{"compound": "C dangling bond (backed by three Si, a C adatom on the hollow site) with added H near the interface of SiO2 on the polar faces of 4H-SiC (model 3)", "system": "depth 0.4 Å in a-SiO2 from interface 1, on Si-face 4H-SiC (0001)", "method": "DFT-r2SCAN", "remark": "one site in one model; shallow levels aren't counted; a lower structure may be missing", "charge state stable throughout the bandgap of 4H-SiC [e]": 0.00}